First-principles data

| Formula | Symmetry | System | Theory | Remark | Result |
|---|---|---|---|---|---|
| NaSi5 (sodium silicide) | P-421m, no. 113 | - | r²SCAN | doubtful: the k-mesh, or the interpolation on it, may be too coarse | electronic density of states near the Fermi level (within about 0.4 eV) 0.213 states/eV per atom |
| ZrCo6SiGe5 | P6mm, no. 183 | pressure: 10 GPa | GGA-PBE | - | electronic density of states near the Fermi level (within about 0.4 eV) 0.674 states/eV per atom |
| Ru4PdNi3Si4 (ruthenium palladium nickel silicide) | Pm, no. 6 | +1% [010] uniaxial strain | r²SCAN | - | electronic density of states near the Fermi level (within about 0.4 eV) 0.670 states/eV per atom; strain energy per atom 0.916 meV atom⁻¹; σ (uniaxial, tension positive) 2.481 GPa |
| TiV2NbO8 (titanium vanadium niobium oxide) | Cmm2, no. 35 | -2% [001] uniaxial strain | GGA-PBE | - | electronic density of states near the Fermi level (within about 0.4 eV) 0.365 states/eV per atom; spin polarisation near the Fermi level 86.91 %; maximum spin magnetic moment on a single atom 1.346 μB |